compound & symmetry & case & functional & remark & result \\
\hline
zirconium tribromide & P6$_{3}$/mcm, no. 193 & I incorporated on the Br sublattice (IBr), dopant: I, 16.7% & TPSS & doubtful & N(E) within ~0.4 eV of E$_{F}$ 0.315 states/eV per atom \\
HfTiN2 & P4/mmm & - & DFT-r2SCAN & - & N(E) within ~0.4 eV of E$_{F}$ 0.405 states/eV per atom \\
Ag5 Al5 Cu2 & P3m1, no. 156 & Pb incorporated on the Ag sublattice (PbAg) (next to 6 Ag and 6 Al), dopant: Pb, 20% & DFT-PBE & - & N(E) within ~0.4 eV of E$_{F}$ 0.370 states/eV per atom \\
Nb1 S4 Sb1 & P$\bar{6}$m2, no. 187 & Br incorporated on the S sublattice (BrS) (next to 3 Sb), 1 of 16 replaced & PBE+D3(BJ) & doubtful & N(E) within ~0.4 eV of E$_{F}$ 0.538 states/eV per atom \\
ordered Sn$_{0.25}$Ge$_{0.75}$ & Cc, no. 9 & - & DFT-PBEsol & - & N(E) within ~0.4 eV of E$_{F}$ 0.235 states/eV per atom; mixing enthalpy (reference states: Sn and Ge, both in space group Ia$\bar{3}$) 11.18 meV atom⁻¹ \\
Pd1 Pt1 Se2 Te2 & P3m1, no. 156 & - & DFT-PBEsol & - & N(E) within ~0.4 eV of E$_{F}$ 0.394 states/eV per atom \\
WNbO4 & Cmmm & - & AM05 & - & N(E) within ~0.4 eV of E$_{F}$ 0.439 states/eV per atom \\
TiNbRu4Al2 & R-3m & neutral Ti vacancy, 32-atom cell & DFT-PBEsol & doubtful & N(E) within ~0.4 eV of E$_{F}$ 0.596 states/eV per atom \\
ordered Ta$_{0.5}$Nb$_{0.5}$Al$_{3}$ & C2/m, no. 12 & Sn incorporated on the Al sublattice (SnAl) (next to 8 Al, 3 Nb and 1 Ta), 1 of 18 replaced & DFT-PBEsol & - & N(E) within ~0.4 eV of E$_{F}$ 0.205 states/eV per atom \\
Hf1 Pd2 Si4 Ta1 & Pm, no. 6 & Pt incorporated on the Pd sublattice (PtPd) (site 1 of 2), -1% biaxial strain in the (100) plane (indexed on the ordered cell), 25% Pt doping & DFT-PBE & - & N(E) within ~0.4 eV of E$_{F}$ 0.376 states/eV per atom \\
TiSi2TaC4 & P3m1 & - & DFT-PBEsol & - & N(E) within ~0.4 eV of E$_{F}$ 0.230 states/eV per atom \\
Co3 Ni1 Si8 & I4/mmm, no. 139 & - & DFT (LDA) & - & N(E) within ~0.4 eV of E$_{F}$ 0.279 states/eV per atom \\
As2 Pd2 Sr1 & P4/nmm, no. 129 & neutral Pd on the As site (PdAs) (5-fold site), 30-atom simulation cell & DFT-PBE & - & N(E) within ~0.4 eV of E$_{F}$ 0.491 states/eV per atom \\
Ag2 Cu1 Sn1 & P2$_{1}$/m, no. 11 & Pb incorporated on the Ag sublattice (PbAg) (11-fold site), -1.2% biaxial strain in the (001) plane (indexed on the ordered cell), 25% Pb doping & DFT-r2SCAN & - & N(E) within ~0.4 eV of E$_{F}$ 0.302 states/eV per atom \\
B4 Sc1 Y1 & Immm, no. 71 & - & DFT (LDA) & - & N(E) within ~0.4 eV of E$_{F}$ 0.321 states/eV per atom \\
Fe2 Hf1 & Fd$\bar{3}$m, no. 227 & Zr incorporated on the Hf sublattice (ZrHf), dopant: Zr, 12.5% & DFT-PBEsol & - & N(E) within ~0.4 eV of E$_{F}$ 0.832 states/eV per atom; spin polarisation in the vicinity of the Fermi level -9.03 %; total magnetization of the cell 25.15 μ_B; largest atomic spin magnetic moment 1.829 μ_B \\
C3 Hf4 N1 & R$\bar{3}$m, no. 166 & neutral N on the C site (NC) (site 1 of 2), 32-atom simulation cell & DFT-PBE & - & N(E) within ~0.4 eV of E$_{F}$ 0.179 states/eV per atom \\
Bi1 H6 In1 & P4/mmm, no. 123 & neutral H-site vacancy (VH) (next to 2 In), 32-atom simulation cell & DFT-PBEsol & - & N(E) within ~0.4 eV of E$_{F}$ 0.110 states/eV per atom \\
Ge1 Si5 Ta3 & C2, no. 5 & neutral Ta-site vacancy (VTa) (10-fold site), 27-atom simulation cell & rev-vdW-DF2 & - & N(E) within ~0.4 eV of E$_{F}$ 0.304 states/eV per atom \\
Ag1 Al5 Cu4 & Cm, no. 8 & - & DFT-PBE & - & N(E) within ~0.4 eV of E$_{F}$ 0.200 states/eV per atom \\
rock-salt hafnium nitride & Fm$\bar{3}$m, no. 225 & - & DFT-PBEsol & - & N(E) within ~0.4 eV of E$_{F}$ 0.293 states/eV per atom \\
Mo1 N2 Ta1 & P$\bar{3}$m1, no. 164 & - & SCAN & - & N(E) within ~0.4 eV of E$_{F}$ 0.373 states/eV per atom \\
Fe3 Ni5 Pd1 Pt3 & Pmmm, no. 47 & - & DFT-PBEsol & - & N(E) within ~0.4 eV of E$_{F}$ 0.950 states/eV per atom; spin polarisation in the vicinity of the Fermi level -50.11 %; largest atomic spin magnetic moment 3.064 μ_B \\
B3 C3 La1 & R3m, no. 160 & - & DFT-PBEsol & - & N(E) within ~0.4 eV of E$_{F}$ 0.202 states/eV per atom \\
Fe1 Ni3 Pd3 V1 & P$\bar{4}$m2, no. 115 & - & WC & - & N(E) within ~0.4 eV of E$_{F}$ 0.975 states/eV per atom; spin polarisation in the vicinity of the Fermi level -15.28 %; largest atomic spin magnetic moment 3.123 μ_B \\
Fe2Te3S & Pm & - & DFT-PBE & - & N(E) within ~0.4 eV of E$_{F}$ 0.323 states/eV per atom \\
C40 tantalum disilicide & - & - & WC & - & N(E) within ~0.4 eV of E$_{F}$ 0.299 states/eV per atom \\
Al1 Bi3 Ga2 & P3m1, no. 156 & Tl incorporated on the Al sublattice (TlAl), 1 of 4 replaced & DFT (LDA) & - & N(E) within ~0.4 eV of E$_{F}$ 0.109 states/eV per atom \\
S4 V1 W1 & P$\bar{6}$m2, no. 187 & Ga incorporated on the vanadium sublattice (Ga$_{\mathrm{V}}$), 1 of 4 replaced & PBE+D3(BJ) & - & N(E) within ~0.4 eV of E$_{F}$ 0.367 states/eV per atom; spin polarisation in the vicinity of the Fermi level 12.50 %; total magnetization of the cell 2.365 μ_B; largest atomic spin magnetic moment 0.728 μ_B \\
Au2In3Sn & R3m & - & DFT-r2SCAN & - & N(E) within ~0.4 eV of E$_{F}$ 0.350 states/eV per atom \\
ordered Sn$_{0.5}$Ge$_{0.5}$Te & Pmn2$_{1}$, no. 31 & Bi incorporated on the Sn sublattice (BiSn), dopant: Bi, 25% & rVV10 & - & N(E) within ~0.4 eV of E$_{F}$ 0.212 states/eV per atom \\
MnB2VO6 & R-3 & - & DFT-r2SCAN & - & N(E) within ~0.4 eV of E$_{F}$ 0.284 states/eV per atom; spin polarisation in the vicinity of the Fermi level 100 %; largest atomic spin magnetic moment 3.983 μ_B \\